DFT results

| Compound | Case | Functional | Remark | Result |
|---|---|---|---|---|
| clean (110) facet of W | reaction Hf(NEtMe)4 → Hf(NEtMe)3* + NEtMe* (Hf(NEtMe)4 = tetrakis(ethylmethylamido)hafnium) at a full inhibitor layer of butanal (bound by butanal → C4H7O* + ½ H2; 4.0 per nm²), in-plane cell area 1.48 nm², pressure of the gas 10 Pa | transition-state theory on rev-vdW-DF2//r²SCAN+rVV10 | not checked against measurements; from a constrained structure, not a true saddle; the final products' energy is unknown; the inhibitors move aside, over an unknown barrier; with estimated vibrations | log10(r_net / s⁻¹) per site at 150 °C, competing reactions neglected -51.8; log10(r_net / s⁻¹) per site at 250 °C, competing reactions neglected -43.3; log10(r_net / s⁻¹) per site at 350 °C, competing reactions neglected -37.4 |
| β-Si3N4(0001) with 6.0 OH and 6.0 NH per nm² | reaction Ru(acac)2(CO)2 → Ru(acac)2(CO)* + CO (Ru(acac)2(CO)2 = bis(acetylacetonato)dicarbonylruthenium), 1.50 nm² cell, gas at 10 Pa | transition-state theory on ωB97M-V//r²SCAN+rVV10 | r2SCAN+rVV10 missed its lab check on sticking probabilities; a lower path may exist; the saddle may be that of another motion; the slab has a lower form; with estimated vibrations | log10(r_net / s⁻¹) per site at 150 °C, competing reactions neglected -13.0; log10(r_net / s⁻¹) per site at 250 °C, competing reactions neglected -11.0; log10(r_net / s⁻¹) per site at 350 °C, competing reactions neglected -9.7; log10(r_net / s⁻¹) per site at 450 °C, competing reactions neglected -8.6 |
| amorphous SiO2 with 4.1×10¹⁴ OH/cm² | reaction Ru(chd)(CO)3 → Ru(chd)(CO)2* + CO (Ru(chd)(CO)3 = tricarbonyl(1,3-cyclohexadiene)ruthenium) at a full inhibitor layer of (dimethylamino)trimethylsilane (bound by SiMe3(NMe2) + H* → SiC3H9* + C2H7N; 2.8 per nm²), less one molecule per cell,, in-plane cell area 1.45 nm², pressure of the gas 10 Pa | transition-state theory on ωB97M-V//r²SCAN+rVV10 | not checked against measurements; a product has no bond to the surface, and might desorb; one patch of a glass that a learned potential made; the slab has a lower form; with estimated vibrations | log10(r_net / s⁻¹) per site at 150 °C, competing reactions neglected -9.9; log10(r_net / s⁻¹) per site at 250 °C, competing reactions neglected -8.1; log10(r_net / s⁻¹) per site at 350 °C, competing reactions neglected -6.8 |
| bare a-HfO2 | reaction [C2H6N]* + HfCl4 → Cl* + [C2H6N]HfCl3* at a full inhibitor layer of (dimethylamino)trimethylsilane (bound by SiMe3(NMe2) → SiC3H9* + C2H6N*; 0.8 per nm²), in-plane cell area 1.19 nm², pressure of the gas 10 Pa | transition-state theory on ωB97M-V//r²SCAN+rVV10 | not checked against measurements; a higher saddle may lie on the way; an upper limit; in the adsorbed product the ligand only bridges to the surface; one patch of a glass that a learned potential made; other bonds change too; with estimated vibrations | log10(r_net / s⁻¹) per site at 150 °C, competing reactions neglected 4.2; log10(r_net / s⁻¹) per site at 250 °C, competing reactions neglected 4.1; log10(r_net / s⁻¹) per site at 350 °C, competing reactions neglected 4.1 |
| clean (0001) facet of Ru | reaction Hf(NMe2)4 → C8H23HfN4* + H* (by C-H scission; Hf(NMe2)4 = tetrakis(dimethylamido)hafnium) at a full inhibitor layer of HCOOH (bound by HCOOH → CHO2* + ½ H2; 7.6 per nm²), in-plane cell area 1.57 nm², pressure of the gas 10 Pa | transition-state theory on optB88-vdW//r²SCAN+rVV10 | not checked against measurements; assumes that the H is carried off; the inhibitors move aside, over an unknown barrier; with estimated vibrations | log10(r_net / s⁻¹) per site at 150 °C, competing reactions neglected -5.7; log10(r_net / s⁻¹) per site at 250 °C, competing reactions neglected -5.9; log10(r_net / s⁻¹) per site at 350 °C, competing reactions neglected -6.0 |
| pristine (100) surface of TiN | reaction SiH3(nBu) → C4H11Si* + H* (by C-H scission, with the H going to the surface's N; SiH3(nBu) = butylsilane), in-plane cell area 1.16 nm², pressure of the gas 10 Pa | transition-state theory on optB88-vdW//r²SCAN+rVV10 | r2SCAN+rVV10 missed its lab check on sticking probabilities; the product can fall back, so it assumes a further step that takes 1 s; with estimated vibrations | log10(r_net / s⁻¹) per site at 150 °C, competing reactions neglected -13.9; log10(r_net / s⁻¹) per site at 250 °C, competing reactions neglected -14.0; log10(r_net / s⁻¹) per site at 350 °C, competing reactions neglected -14.0; log10(r_net / s⁻¹) per site at 450 °C, competing reactions neglected -13.9 |
| amorphous Al2O3 with 7.2×10¹⁴ OH/cm² | reaction Mo(CO)6 → Mo(CO)5* + CO at a full inhibitor layer of iodoethane (bound by EtI + H* → C2H5* + HI; 4.5 per nm²), less one molecule per cell,, in-plane cell area 1.11 nm², pressure of the gas 10 Pa | transition-state theory on optB88-vdW//r²SCAN+rVV10 | not checked against measurements; an unconfirmed saddle; one patch of a glass that a learned potential made; the separated products may be too high; the slab has a lower form; with estimated vibrations | log10(r_net / s⁻¹) per site at 150 °C, competing reactions neglected -8.2; log10(r_net / s⁻¹) per site at 250 °C, competing reactions neglected -6.7; log10(r_net / s⁻¹) per site at 350 °C, competing reactions neglected -5.7 |
| clean (111) facet of Cu | reaction HfCp2Me2 → Hf(C5H5)Me2* + C5H5* (HfCp2Me2 = bis(cyclopentadienyl)dimethylhafnium), in-plane cell area 0.88 nm², pressure of the gas 10 Pa | transition-state theory on rev-vdW-DF2//r²SCAN+rVV10 | this method missed its lab check on sticking probabilities; crowded by its periodic images; the product can fall back, so it assumes a further step that takes 1 s; with estimated vibrations | log10(r_net / s⁻¹) per site at 150 °C, competing reactions neglected -10.4; log10(r_net / s⁻¹) per site at 250 °C, competing reactions neglected -10.5; log10(r_net / s⁻¹) per site at 350 °C, competing reactions neglected -11.1; log10(r_net / s⁻¹) per site at 450 °C, competing reactions neglected -11.5 |